Relaxed structures from a DFT study of a neutral As atom on Si's site in H-covered 4H-SiC(11-20)

They can include metastable forms, forms that only their symmetry keeps from distorting, and reference structures, such as a clean host or a free molecule. Many lattices were held, and may come from another functional. Learned potentials proposed many of the starting structures, and made any amorphous part.

A slab (1 As, 64 C, 32 H and 63 Si atoms, net moment 1 μB), relaxed in r2SCAN+rVV10 with the first 32 atoms held:
160
Lattice="10.6518 0 0 0 10.0684 0 0 0 25" pbc="T T F"
H 2.848 2.021 6
H 8.174 2.021 6
H 1.073 4.538 6
H 6.399 4.538 6
H 4.253 7.055 6
H 9.579 7.055 6
H 0.702 9.572 6
H 6.028 9.572 6
H 0.509 2.25 6.335
H 5.835 2.25 6.335
H 4.06 4.767 6.335
H 9.386 4.767 6.335
H 1.266 7.284 6.335
H 6.592 7.284 6.335
H 3.041 9.801 6.335
H 8.367 9.801 6.335
Si 0 0 7.217
Si 5.326 0 7.217
C 0 1.89 7.217
C 5.326 1.89 7.217
Si 3.551 2.517 7.217
Si 8.877 2.517 7.217
C 3.551 4.407 7.217
C 8.877 4.407 7.217
Si 1.775 5.034 7.217
Si 7.101 5.034 7.217
C 1.775 6.924 7.217
C 7.101 6.924 7.217
Si 3.551 7.551 7.217
Si 8.877 7.551 7.217
C 3.551 9.441 7.217
C 8.877 9.441 7.217
Si 2.654 0.004 8.739
Si 7.98 0.005 8.739
C 2.661 1.895 8.742
C 7.987 1.895 8.742
Si 0.892 2.522 8.739
Si 6.218 2.522 8.739
C 0.891 4.403 8.743
C 6.217 4.403 8.743
Si 4.448 5.039 8.738
Si 9.773 5.039 8.739
C 4.44 6.93 8.742
C 9.765 6.93 8.742
Si 0.883 7.556 8.739
Si 6.209 7.556 8.739
C 0.884 9.437 8.744
C 6.209 9.437 8.744
Si 5.322 0.003 10.277
Si 10.648 0.002 10.277
C -0.001 1.895 10.273
C 5.325 1.895 10.274
Si 3.552 2.52 10.276
Si 8.878 2.52 10.277
C 3.553 4.406 10.27
C 8.879 4.407 10.273
Si 1.779 5.036 10.276
Si 7.105 5.037 10.277
C 1.775 6.929 10.274
C 7.101 6.929 10.274
Si 3.549 7.554 10.276
Si 8.875 7.554 10.277
C 3.547 9.441 10.274
C 8.873 9.441 10.274
Si 2.662 0.002 11.813
Si 7.987 0.002 11.812
C 2.662 1.895 11.811
C 7.987 1.896 11.811
Si 0.887 2.518 11.812
Si 6.212 2.519 11.812
C 0.888 4.405 11.811
C 6.213 4.406 11.811
Si 4.438 5.035 11.809
Si 9.765 5.036 11.812
C 4.439 6.929 11.811
C 9.764 6.93 11.812
Si 0.889 7.552 11.813
Si 6.214 7.553 11.812
C 0.886 9.439 11.812
C 6.212 9.441 11.812
Si 0 0.001 13.349
Si 5.325 0.003 13.349
C 10.649 1.894 13.349
Si 3.548 2.519 13.35
Si 8.874 2.519 13.348
C 3.551 4.406 13.344
C 8.873 4.406 13.348
Si 1.775 5.033 13.349
Si 7.099 5.037 13.347
Si 3.552 7.55 13.349
Si 8.877 7.554 13.349
C 5.324 1.896 13.351
C 1.777 6.928 13.351
C 7.102 6.931 13.35
C 3.551 9.437 13.35
C 8.876 9.441 13.351
Si 7.988 0.006 14.887
C 2.659 1.886 14.882
C 7.986 1.898 14.886
Si 0.886 2.518 14.885
Si 6.211 2.522 14.888
C 0.876 4.405 14.88
C 6.215 4.409 14.885
Si 4.444 5.04 14.89
Si 9.758 5.037 14.885
C 4.443 6.931 14.885
C 9.764 6.931 14.886
Si 0.889 7.55 14.888
Si 6.213 7.558 14.885
C 0.887 9.437 14.886
C 6.213 9.444 14.886
Si 2.662 10.064 14.888
Si 5.321 0.005 16.422
Si 10.648 0.004 16.42
C 5.319 1.896 16.428
C 10.645 1.893 16.423
Si 3.548 2.525 16.415
Si 8.878 2.529 16.418
C 3.514 4.38 16.355
C 8.867 4.409 16.428
Si 1.778 5.031 16.415
Si 7.096 5.049 16.416
C 1.78 6.921 16.427
C 7.104 6.933 16.423
Si 3.549 7.541 16.42
Si 8.875 7.561 16.419
C 3.554 9.43 16.431
C 8.878 9.442 16.426
Si 2.658 0.016 17.949
Si 7.991 0.024 17.949
C 2.641 1.887 17.926
C 7.97 1.895 17.929
Si 0.89 2.525 17.944
Si 6.216 2.523 17.946
C 0.859 4.386 17.921
Si 9.769 5.052 17.949
C 9.784 6.924 17.928
Si 0.886 7.558 17.945
Si 6.234 7.573 17.95
C 0.914 9.421 17.922
C 6.248 9.432 17.925
C 6.235 4.395 17.952
C 4.47 6.974 17.959
As 4.418 5.047 18.334
H 3.15 2.261 18.825
H 8.48 2.268 18.827
H 1.378 4.733 18.827
H 6.83 4.694 18.824
H 9.278 7.295 18.829
H 3.98 7.421 18.835
H 0.4 9.767 18.83
H 5.733 9.774 18.835
H 0.201 2.052 19.182
H 5.522 2.067 19.188
H 9.087 4.59 19.193
H 1.574 7.089 19.185
H 6.919 7.09 19.185
H 3.341 9.626 19.193
H 8.678 9.628 19.189
H 4.713 5.229 19.908

A slab (1 As, 64 C, 32 H and 63 Si atoms, net moment 1 μB), relaxed in r2SCAN+rVV10 with the first 32 atoms held:
160
Lattice="10.6518 0 0 0 10.0684 0 0 0 25" pbc="T T F"
H 2.848 2.021 6
H 8.174 2.021 6
H 1.073 4.538 6
H 6.399 4.538 6
H 4.253 7.055 6
H 9.579 7.055 6
H 0.702 9.572 6
H 6.028 9.572 6
H 0.509 2.25 6.335
H 5.835 2.25 6.335
H 4.06 4.767 6.335
H 9.386 4.767 6.335
H 1.266 7.284 6.335
H 6.592 7.284 6.335
H 3.041 9.801 6.335
H 8.367 9.801 6.335
Si 0 0 7.217
Si 5.326 0 7.217
C 0 1.89 7.217
C 5.326 1.89 7.217
Si 3.551 2.517 7.217
Si 8.877 2.517 7.217
C 3.551 4.407 7.217
C 8.877 4.407 7.217
Si 1.775 5.034 7.217
Si 7.101 5.034 7.217
C 1.775 6.924 7.217
C 7.101 6.924 7.217
Si 3.551 7.551 7.217
Si 8.877 7.551 7.217
C 3.551 9.441 7.217
C 8.877 9.441 7.217
Si 2.654 0.005 8.738
Si 7.979 0.005 8.738
C 2.661 1.895 8.742
C 7.987 1.895 8.742
Si 0.892 2.522 8.738
Si 6.218 2.522 8.738
C 0.892 4.403 8.744
C 6.217 4.403 8.744
Si 4.448 5.039 8.739
Si 9.774 5.039 8.738
C 4.439 6.93 8.742
C 9.765 6.93 8.742
Si 0.883 7.556 8.739
Si 6.209 7.556 8.738
C 0.883 9.437 8.744
C 6.209 9.437 8.743
Si 5.321 0.003 10.276
Si 10.647 0.002 10.277
C 0 1.895 10.273
C 5.325 1.895 10.271
Si 3.552 2.52 10.276
Si 8.878 2.52 10.276
C 3.554 4.407 10.274
C 8.88 4.407 10.274
Si 1.779 5.036 10.277
Si 7.105 5.037 10.276
C 1.775 6.929 10.274
C 7.101 6.929 10.273
Si 3.548 7.554 10.277
Si 8.874 7.554 10.276
C 3.547 9.441 10.274
C 8.873 9.441 10.273
Si 2.661 0.003 11.812
Si 7.986 0.002 11.811
C 2.662 1.896 11.812
C 7.987 1.895 11.81
Si 0.887 2.518 11.812
Si 6.212 2.519 11.809
C 0.889 4.406 11.812
C 6.214 4.406 11.811
Si 4.439 5.036 11.814
Si 9.765 5.036 11.812
C 4.438 6.93 11.812
C 9.764 6.93 11.812
Si 0.888 7.553 11.812
Si 6.213 7.553 11.811
C 0.886 9.44 11.812
C 6.211 9.44 11.811
Si 5.325 0.004 13.349
Si 10.649 0.001 13.348
C 5.326 1.897 13.345
C 10.648 1.895 13.349
Si 8.874 2.518 13.347
C 8.876 4.406 13.349
Si 1.775 5.035 13.349
Si 7.101 5.036 13.347
C 7.101 6.929 13.349
Si 3.55 7.554 13.349
Si 8.875 7.553 13.348
C 8.874 9.44 13.35
Si 3.55 2.517 13.35
C 3.551 4.405 13.352
C 1.775 6.929 13.351
C 3.549 9.441 13.351
Si 2.659 0.004 14.887
Si 7.983 0.003 14.885
C 2.652 1.898 14.884
C 7.988 1.896 14.884
Si 0.881 2.518 14.886
Si 6.218 2.524 14.891
C 0.887 4.406 14.886
C 6.215 4.409 14.884
Si 4.44 5.037 14.888
Si 9.765 5.037 14.885
C 4.437 6.93 14.886
C 9.762 6.929 14.886
Si 0.885 7.553 14.886
Si 6.212 7.553 14.885
C 0.884 9.44 14.885
C 6.212 9.436 14.882
Si 5.314 0.01 16.41
Si 10.644 0.002 16.42
C 5.291 1.874 16.362
C 10.64 1.892 16.427
Si 3.554 2.523 16.418
Si 8.871 2.528 16.414
C 3.553 4.406 16.431
C 8.874 4.405 16.424
Si 1.78 5.037 16.422
Si 7.109 5.035 16.412
C 1.776 6.925 16.425
C 7.101 6.927 16.426
Si 3.542 7.56 16.418
Si 8.87 7.555 16.419
C 3.546 9.436 16.424
C 8.875 9.437 16.423
Si 2.656 0.014 17.946
Si 7.986 0 17.947
C 2.643 1.886 17.927
Si 0.892 2.524 17.946
C 0.859 4.386 17.923
Si 9.766 5.047 17.949
Si 4.436 5.062 17.95
C 4.453 6.931 17.929
C 9.78 6.919 17.928
Si 0.88 7.559 17.945
Si 6.205 7.573 17.943
C 0.911 9.421 17.922
C 6.234 9.437 17.917
C 8.027 1.882 17.959
C 6.21 4.454 17.951
As 6.217 2.538 18.326
H 8.619 2.203 18.823
H 3.153 2.255 18.828
H 1.372 4.732 18.832
H 6.708 4.902 18.821
H 3.944 7.303 18.828
H 9.272 7.289 18.828
H 0.397 9.768 18.831
H 5.715 9.781 18.825
H 0.21 2.055 19.189
H 3.767 4.581 19.193
H 9.074 4.578 19.185
H 1.568 7.088 19.184
H 6.893 7.12 19.188
H 3.342 9.618 19.187
H 8.663 9.583 19.185
H 6.458 2.725 19.907

A slab (1 As, 64 C, 32 H and 63 Si atoms, net moment 1 μB), relaxed in r2SCAN+rVV10 with the first 32 atoms held:
160
Lattice="10.6518 0 0 0 10.0684 0 0 0 25" pbc="T T F"
H 2.848 2.021 6
H 8.174 2.021 6
H 1.073 4.538 6
H 6.399 4.538 6
H 4.253 7.055 6
H 9.579 7.055 6
H 0.702 9.572 6
H 6.028 9.572 6
H 0.509 2.25 6.335
H 5.835 2.25 6.335
H 4.06 4.767 6.335
H 9.386 4.767 6.335
H 1.266 7.284 6.335
H 6.592 7.284 6.335
H 3.041 9.801 6.335
H 8.367 9.801 6.335
Si 0 0 7.217
Si 5.326 0 7.217
C 0 1.89 7.217
C 5.326 1.89 7.217
Si 3.551 2.517 7.217
Si 8.877 2.517 7.217
C 3.551 4.407 7.217
C 8.877 4.407 7.217
Si 1.775 5.034 7.217
Si 7.101 5.034 7.217
C 1.775 6.924 7.217
C 7.101 6.924 7.217
Si 3.551 7.551 7.217
Si 8.877 7.551 7.217
C 3.551 9.441 7.217
C 8.877 9.441 7.217
Si 2.653 0.006 8.737
Si 7.979 0.006 8.737
C 2.661 1.896 8.742
C 7.986 1.895 8.741
Si 0.891 2.524 8.737
Si 6.218 2.523 8.737
C 0.892 4.403 8.743
C 6.218 4.404 8.744
Si 4.448 5.039 8.737
Si 9.775 5.036 8.737
C 4.44 6.93 8.743
C 9.765 6.929 8.743
Si 0.883 7.556 8.738
Si 6.209 7.556 8.738
C 0.883 9.437 8.744
C 6.209 9.437 8.744
Si 5.32 0.004 10.274
Si 10.646 0.005 10.274
C 5.324 1.895 10.272
C 10.649 1.896 10.273
Si 3.552 2.523 10.278
Si 8.877 2.522 10.274
C 3.552 4.408 10.271
C 8.881 4.407 10.273
Si 1.78 5.035 10.273
Si 7.108 5.037 10.279
C 1.776 6.929 10.275
C 7.101 6.93 10.275
Si 3.549 7.554 10.276
Si 8.873 7.555 10.275
C 3.546 9.441 10.274
C 8.872 9.441 10.274
Si 2.659 0.005 11.807
Si 7.984 0.006 11.808
C 2.657 1.895 11.811
C 7.985 1.898 11.812
Si 0.886 2.519 11.805
Si 6.208 2.522 11.809
C 0.888 4.407 11.813
C 6.216 4.407 11.809
Si 4.441 5.028 11.804
Si 9.761 5.038 11.809
C 4.438 6.927 11.814
C 9.765 6.931 11.814
Si 0.886 7.555 11.805
Si 6.213 7.553 11.809
C 0.884 9.44 11.811
C 6.21 9.441 11.812
Si 5.323 0.006 13.345
Si 10.644 0.004 13.338
C 5.321 1.896 13.35
C 10.646 1.894 13.343
Si 3.551 2.522 13.338
C 3.55 4.405 13.347
C 8.872 4.407 13.345
Si 1.789 5.048 13.337
Si 7.102 5.038 13.339
Si 3.551 7.557 13.345
Si 8.873 7.553 13.344
Si 8.873 2.524 13.351
C 1.775 6.933 13.352
C 7.1 6.93 13.352
C 3.547 9.443 13.351
C 8.872 9.441 13.351
Si 2.658 0.006 14.879
Si 7.982 0.007 14.882
C 2.652 1.9 14.885
C 7.979 1.898 14.885
Si 0.865 2.495 14.882
Si 6.207 2.521 14.877
C 0.864 4.391 14.856
C 6.21 4.409 14.883
Si 4.438 5.045 14.864
Si 9.731 5.027 14.881
C 4.438 6.933 14.889
C 9.763 6.925 14.891
Si 0.873 7.567 14.862
Si 6.216 7.557 14.883
C 0.881 9.445 14.886
C 6.209 9.442 14.885
Si 5.322 0.007 16.415
Si 10.635 0.003 16.418
C 5.318 1.894 16.423
C 10.636 1.89 16.431
Si 3.553 2.499 16.419
Si 8.871 2.531 16.409
C 3.589 4.389 16.432
C 8.862 4.41 16.432
As 1.789 5.041 16.405
Si 7.097 5.044 16.419
C 7.1 6.93 16.427
C 1.774 6.969 16.433
Si 3.568 7.575 16.416
Si 8.865 7.562 16.417
C 3.546 9.447 16.427
C 8.87 9.441 16.427
Si 7.978 0.023 17.947
C 2.63 1.891 17.932
C 7.959 1.893 17.924
Si 6.205 2.525 17.945
C 6.182 4.388 17.926
C 4.453 6.924 17.932
C 9.773 6.925 17.935
Si 6.21 7.564 17.946
C 0.909 9.427 17.926
C 6.234 9.425 17.923
Si 2.654 0.017 17.95
Si 0.868 2.492 17.955
C 0.808 4.365 17.973
Si 4.45 5.054 17.974
Si 9.712 5.056 17.963
Si 0.863 7.574 17.971
H 3.139 2.262 18.831
H 8.467 2.265 18.824
H 1.36 4.734 18.849
H 6.703 4.73 18.832
H 3.945 7.303 18.83
H 9.259 7.303 18.83
H 0.392 9.779 18.831
H 5.719 9.774 18.83
H 0.184 2.044 19.202
H 5.515 2.056 19.184
H 3.718 4.606 19.195
H 9.037 4.594 19.206
H 1.567 7.079 19.191
H 6.891 7.092 19.189
H 3.34 9.625 19.192
H 8.666 9.628 19.189

A slab (1 As, 64 C, 32 H and 63 Si atoms, net moment 1 μB), relaxed in r2SCAN+rVV10 with the first 32 atoms held:
160
Lattice="10.6518 0 0 0 10.0684 0 0 0 25" pbc="T T F"
H 2.848 2.021 6
H 8.174 2.021 6
H 1.073 4.538 6
H 6.399 4.538 6
H 4.253 7.055 6
H 9.579 7.055 6
H 0.702 9.572 6
H 6.028 9.572 6
H 0.509 2.25 6.335
H 5.835 2.25 6.335
H 4.06 4.767 6.335
H 9.386 4.767 6.335
H 1.266 7.284 6.335
H 6.592 7.284 6.335
H 3.041 9.801 6.335
H 8.367 9.801 6.335
Si 0 0 7.217
Si 5.326 0 7.217
C 0 1.89 7.217
C 5.326 1.89 7.217
Si 3.551 2.517 7.217
Si 8.877 2.517 7.217
C 3.551 4.407 7.217
C 8.877 4.407 7.217
Si 1.775 5.034 7.217
Si 7.101 5.034 7.217
C 1.775 6.924 7.217
C 7.101 6.924 7.217
Si 3.551 7.551 7.217
Si 8.877 7.551 7.217
C 3.551 9.441 7.217
C 8.877 9.441 7.217
Si 2.654 0.003 8.737
Si 7.979 0.004 8.74
C 2.661 1.895 8.742
C 7.988 1.896 8.743
Si 0.892 2.521 8.739
Si 6.218 2.522 8.738
C 0.892 4.402 8.745
C 6.218 4.402 8.745
Si 4.448 5.04 8.738
Si 9.773 5.04 8.738
C 4.439 6.93 8.742
C 9.765 6.929 8.742
Si 0.883 7.557 8.739
Si 6.209 7.557 8.737
C 0.884 9.437 8.743
C 6.209 9.437 8.744
Si 5.323 0.003 10.277
C 0.001 1.892 10.276
C 5.326 1.895 10.275
Si 3.554 2.521 10.27
Si 8.88 2.519 10.276
C 3.554 4.406 10.274
C 8.88 4.407 10.275
Si 1.78 5.038 10.277
Si 7.106 5.039 10.275
C 1.776 6.929 10.274
C 7.101 6.93 10.274
Si 3.547 7.556 10.275
Si 8.875 7.555 10.276
C 3.546 9.443 10.277
C 8.872 9.441 10.275
Si 10.647 10.065 10.276
Si 2.657 0.003 11.82
Si 7.986 0.001 11.809
C 2.664 1.897 11.812
C 7.989 1.895 11.813
Si 0.887 2.518 11.811
Si 6.215 2.516 11.808
C 0.889 4.405 11.815
C 6.214 4.405 11.814
Si 4.44 5.039 11.807
Si 9.765 5.038 11.812
C 4.437 6.929 11.81
C 9.763 6.93 11.814
Si 0.886 7.554 11.809
Si 6.211 7.557 11.813
C 0.885 9.439 11.814
C 6.213 9.441 11.811
Si 3.56 2.522 13.329
Si 8.875 2.52 13.344
Si 1.774 5.041 13.345
Si 7.104 5.039 13.345
C 7.102 6.929 13.35
Si 3.557 7.557 13.346
Si 8.876 7.555 13.347
Si 5.325 10.052 13.349
Si 0.006 0.001 13.35
C 5.326 1.888 13.355
C 10.65 1.895 13.354
C 3.551 4.407 13.354
C 8.877 4.405 13.352
C 1.775 6.931 13.354
C 3.549 9.438 13.352
C 8.875 9.443 13.355
Si 7.986 0.003 14.895
C 2.64 1.879 14.859
C 7.992 1.897 14.89
Si 0.861 2.523 14.887
Si 6.229 2.523 14.869
C 0.887 4.407 14.891
C 6.214 4.407 14.889
Si 9.759 5.041 14.884
Si 4.45 5.053 14.87
C 4.436 6.934 14.892
C 9.76 6.93 14.888
Si 0.88 7.556 14.89
Si 6.211 7.557 14.876
C 0.881 9.438 14.893
C 6.214 9.44 14.892
Si 2.65 10.047 14.872
C 5.378 1.874 16.44
C 10.645 1.887 16.435
As 3.55 2.523 16.446
Si 8.875 2.524 16.424
C 8.874 4.405 16.429
C 3.55 4.46 16.436
Si 7.108 5.044 16.418
Si 1.756 5.056 16.424
C 1.775 6.932 16.432
C 7.101 6.929 16.426
Si 3.544 7.561 16.422
Si 8.873 7.561 16.42
C 8.874 9.44 16.433
C 3.55 9.453 16.437
Si 5.34 10.047 16.431
Si 10.644 10.058 16.426
C 7.979 1.888 17.944
C 0.856 4.388 17.931
C 6.19 4.393 17.929
C 4.457 6.936 17.94
C 9.774 6.92 17.935
Si 0.871 7.558 17.949
C 0.906 9.419 17.939
C 6.244 9.417 17.943
Si 7.987 0.013 17.953
C 2.601 1.859 18.015
Si 0.848 2.528 17.965
Si 6.242 2.534 17.978
Si 4.456 5.074 17.974
Si 9.758 5.052 17.953
Si 6.219 7.557 17.952
Si 2.653 10.046 17.979
H 8.496 2.251 18.843
H 1.366 4.738 18.841
H 6.709 4.745 18.834
H 3.952 7.31 18.841
H 9.267 7.291 18.835
H 0.388 9.763 18.846
H 3.14 2.256 18.883
H 5.727 9.753 18.854
H 0.165 2.061 19.205
H 5.525 2.067 19.203
H 3.755 4.584 19.197
H 9.078 4.578 19.194
H 1.562 7.087 19.189
H 6.9 7.076 19.19
H 3.352 9.594 19.214
H 8.677 9.631 19.2

A slab (1 As, 64 C, 32 H and 63 Si atoms, net moment 1 μB), relaxed in r2SCAN+rVV10 with the first 32 atoms held:
160
Lattice="10.6518 0 0 0 10.0684 0 0 0 25" pbc="T T F"
H 2.848 2.021 6
H 8.174 2.021 6
H 1.073 4.538 6
H 6.399 4.538 6
H 4.253 7.055 6
H 9.579 7.055 6
H 0.702 9.572 6
H 6.028 9.572 6
H 0.509 2.25 6.335
H 5.835 2.25 6.335
H 4.06 4.767 6.335
H 9.386 4.767 6.335
H 1.266 7.284 6.335
H 6.592 7.284 6.335
H 3.041 9.801 6.335
H 8.367 9.801 6.335
Si 0 0 7.217
Si 5.326 0 7.217
C 0 1.89 7.217
C 5.326 1.89 7.217
Si 3.551 2.517 7.217
Si 8.877 2.517 7.217
C 3.551 4.407 7.217
C 8.877 4.407 7.217
Si 1.775 5.034 7.217
Si 7.101 5.034 7.217
C 1.775 6.924 7.217
C 7.101 6.924 7.217
Si 3.551 7.551 7.217
Si 8.877 7.551 7.217
C 3.551 9.441 7.217
C 8.877 9.441 7.217
Si 2.653 0.006 8.737
Si 7.98 0.006 8.737
C 2.662 1.896 8.743
C 7.987 1.895 8.742
Si 0.891 2.524 8.738
Si 6.22 2.523 8.737
C 0.892 4.403 8.742
C 6.218 4.404 8.744
Si 4.449 5.04 8.734
Si 9.775 5.036 8.738
C 4.44 6.93 8.743
C 9.765 6.929 8.743
Si 0.882 7.556 8.737
Si 6.209 7.557 8.737
C 0.883 9.437 8.744
C 6.21 9.437 8.744
Si 5.322 0.004 10.274
Si 10.647 0.006 10.276
C -0.001 1.896 10.274
C 5.326 1.895 10.273
Si 3.555 2.522 10.278
Si 8.878 2.522 10.275
C 3.55 4.407 10.269
C 8.882 4.406 10.273
Si 1.777 5.037 10.273
Si 7.112 5.037 10.278
C 1.774 6.93 10.275
C 7.101 6.93 10.275
Si 3.546 7.554 10.272
Si 8.874 7.555 10.277
C 3.547 9.441 10.274
C 8.873 9.442 10.275
Si 2.657 0.004 11.805
Si 7.988 0.006 11.811
C 2.658 1.894 11.809
C 7.988 1.898 11.814
Si 0.884 2.519 11.81
Si 6.211 2.522 11.808
C 0.889 4.407 11.811
C 6.217 4.407 11.811
Si 4.45 5.031 11.785
Si 9.76 5.038 11.809
C 4.438 6.926 11.814
C 9.764 6.93 11.814
Si 0.884 7.555 11.807
Si 6.216 7.556 11.809
C 0.885 9.44 11.812
C 6.212 9.441 11.813
Si 5.327 0.003 13.346
Si 10.65 0.005 13.346
C 0 1.895 13.348
Si 3.55 2.493 13.337
C 3.529 4.39 13.315
Si 7.123 5.043 13.323
Si 3.535 7.568 13.328
Si 8.881 7.554 13.349
C 5.326 1.895 13.353
Si 8.881 2.524 13.354
C 8.88 4.407 13.35
Si 1.753 5.046 13.355
C 1.772 6.933 13.353
C 7.1 6.931 13.353
C 3.549 9.445 13.352
C 8.875 9.441 13.352
Si 2.655 0.004 14.887
Si 7.993 0.005 14.887
C 2.659 1.899 14.887
C 7.99 1.895 14.888
Si 0.872 2.523 14.886
Si 6.221 2.492 14.884
C 0.886 4.407 14.888
C 6.258 4.393 14.886
As 4.411 5.04 14.89
Si 9.761 5.023 14.888
C 9.763 6.926 14.89
C 4.434 6.974 14.892
Si 0.883 7.557 14.888
Si 6.237 7.567 14.887
C 0.883 9.443 14.888
C 6.211 9.444 14.888
Si 5.321 0.005 16.423
Si 10.644 0.007 16.423
C 5.321 1.894 16.426
C 10.647 1.892 16.432
Si 3.55 2.497 16.43
Si 8.885 2.529 16.415
C 8.876 4.408 16.436
Si 1.755 5.047 16.418
Si 7.125 5.046 16.444
C 1.773 6.93 16.432
C 7.102 6.93 16.43
Si 3.527 7.575 16.444
Si 8.875 7.559 16.422
C 3.548 9.447 16.431
C 8.875 9.44 16.43
C 3.524 4.387 16.474
C 2.636 1.889 17.939
C 7.967 1.892 17.926
Si 6.215 2.526 17.948
C 0.856 4.39 17.93
C 6.185 4.39 17.93
C 4.455 6.922 17.935
C 9.778 6.924 17.935
Si 6.209 7.565 17.95
C 0.909 9.423 17.928
C 6.238 9.425 17.926
Si 2.65 0.017 17.958
Si 7.984 0.021 17.95
Si 0.883 2.527 17.95
Si 4.447 5.05 17.982
Si 9.759 5.051 17.96
Si 0.875 7.562 17.955
H 3.147 2.258 18.838
H 8.476 2.263 18.826
H 1.372 4.739 18.836
H 6.704 4.731 18.838
H 3.947 7.294 18.835
H 9.267 7.298 18.833
H 0.393 9.774 18.834
H 5.724 9.773 18.834
H 0.198 2.06 19.193
H 5.525 2.057 19.187
H 3.737 4.591 19.209
H 9.077 4.584 19.201
H 1.568 7.089 19.191
H 6.894 7.09 19.189
H 3.342 9.62 19.195
H 8.668 9.625 19.192

A slab (1 As, 64 C, 32 H and 63 Si atoms, net moment 1 μB), relaxed in r2SCAN+rVV10 with the first 32 atoms held:
160
Lattice="10.6518 0 0 0 10.0684 0 0 0 25" pbc="T T F"
H 2.848 2.021 6
H 8.174 2.021 6
H 1.073 4.538 6
H 6.399 4.538 6
H 4.253 7.055 6
H 9.579 7.055 6
H 0.702 9.572 6
H 6.028 9.572 6
H 0.509 2.25 6.335
H 5.835 2.25 6.335
H 4.06 4.767 6.335
H 9.386 4.767 6.335
H 1.266 7.284 6.335
H 6.592 7.284 6.335
H 3.041 9.801 6.335
H 8.367 9.801 6.335
Si 0 0 7.217
Si 5.326 0 7.217
C 0 1.89 7.217
C 5.326 1.89 7.217
Si 3.551 2.517 7.217
Si 8.877 2.517 7.217
C 3.551 4.407 7.217
C 8.877 4.407 7.217
Si 1.775 5.034 7.217
Si 7.101 5.034 7.217
C 1.775 6.924 7.217
C 7.101 6.924 7.217
Si 3.551 7.551 7.217
Si 8.877 7.551 7.217
C 3.551 9.441 7.217
C 8.877 9.441 7.217
Si 2.653 0.002 8.738
Si 7.98 0.005 8.738
C 2.662 1.894 8.743
C 7.988 1.896 8.742
Si 0.893 2.521 8.738
Si 6.22 2.523 8.732
C 0.892 4.403 8.745
C 6.218 4.402 8.744
Si 4.448 5.04 8.739
Si 9.774 5.04 8.737
C 4.439 6.929 8.743
C 9.765 6.93 8.742
Si 0.883 7.557 8.739
Si 6.208 7.557 8.737
C 0.883 9.437 8.744
C 6.209 9.438 8.745
Si 5.319 0.002 10.281
Si 10.648 0.001 10.276
C -0.001 1.894 10.275
C 5.327 1.896 10.269
Si 3.552 2.52 10.276
Si 8.88 2.519 10.273
C 3.554 4.406 10.277
C 8.88 4.407 10.276
Si 1.779 5.037 10.278
Si 7.106 5.039 10.273
C 1.775 6.929 10.276
C 7.101 6.929 10.273
Si 3.548 7.555 10.276
Si 8.874 7.556 10.278
C 3.546 9.441 10.275
C 8.874 9.441 10.273
Si 2.665 0.001 11.813
C 2.66 1.895 11.812
C 7.99 1.891 11.814
Si 0.887 2.519 11.807
Si 6.222 2.523 11.789
C 0.89 4.405 11.814
C 6.215 4.408 11.814
Si 4.438 5.04 11.81
Si 9.769 5.039 11.811
C 4.438 6.931 11.815
C 9.765 6.929 11.813
Si 0.888 7.554 11.812
Si 6.218 7.554 11.809
C 0.886 9.442 11.816
C 6.213 9.438 11.812
Si 7.988 10.059 11.812
C 5.297 1.876 13.307
Si 3.523 2.522 13.349
Si 8.894 2.524 13.334
Si 7.114 5.051 13.334
Si 8.878 7.555 13.346
Si 5.315 10.045 13.338
Si 10.65 0.002 13.358
C 0.006 1.896 13.354
C 3.55 4.407 13.356
C 8.879 4.407 13.356
Si 1.77 5.039 13.351
C 1.772 6.929 13.354
C 7.101 6.935 13.355
Si 3.545 7.555 13.354
C 3.545 9.438 13.355
C 8.877 9.439 13.354
C 2.663 1.892 14.898
C 8.046 1.879 14.896
Si 0.885 2.519 14.894
As 6.211 2.519 14.899
C 0.888 4.406 14.893
C 6.217 4.461 14.892
Si 9.767 5.041 14.891
Si 4.416 5.054 14.892
C 4.437 6.936 14.892
C 9.762 6.932 14.892
Si 0.889 7.555 14.891
Si 6.213 7.556 14.891
C 0.884 9.441 14.892
C 6.212 9.456 14.898
Si 8.008 10.049 14.894
Si 2.661 10.058 14.893
Si 10.647 0.001 16.425
C 0.002 1.892 16.441
Si 3.526 2.528 16.443
C 3.549 4.406 16.435
C 8.878 4.407 16.436
Si 1.776 5.04 16.429
Si 7.12 5.056 16.447
C 1.776 6.925 16.433
C 7.104 6.934 16.435
Si 3.539 7.561 16.424
Si 8.876 7.56 16.431
C 3.546 9.438 16.439
C 8.88 9.437 16.44
C 5.291 1.872 16.509
Si 8.9 2.529 16.453
Si 5.311 10.049 16.454
C 7.973 1.884 17.947
C 0.861 4.388 17.934
C 6.188 4.391 17.935
C 4.456 6.923 17.934
C 9.784 6.923 17.94
C 0.914 9.423 17.932
C 6.242 9.416 17.947
Si 2.66 0.013 17.963
Si 7.987 0.005 17.962
C 2.635 1.887 17.951
Si 0.886 2.526 17.968
Si 6.227 2.531 18.001
Si 4.439 5.053 17.959
Si 9.772 5.054 17.962
Si 0.885 7.561 17.954
Si 6.212 7.556 17.961
H 8.487 2.244 18.849
H 3.148 2.257 18.848
H 1.376 4.739 18.841
H 6.698 4.749 18.843
H 3.946 7.294 18.834
H 9.276 7.295 18.84
H 0.396 9.768 18.84
H 5.731 9.758 18.859
H 0.19 2.059 19.204
H 5.552 2.072 19.249
H 3.756 4.582 19.198
H 9.081 4.586 19.199
H 1.574 7.092 19.194
H 6.896 7.075 19.198
H 3.348 9.618 19.202
H 8.678 9.624 19.206
